Calculated properties

[LDA] wulfenite (PbMoO4) (remark: doubtful: it includes the strain energy of another functional's geometry): formation enthalpy = -2.1 eV/atom; vs experiment: formation enthalpy -1051.9 kJ/mol, or -1.817 eV/atom (wulfenite, 298.15 K)
[PBE] tetragonal YScN2 (P4/mmm), (110)-oriented surface, thickness t = 9.4 Å: ionisation energy = 3.1 eV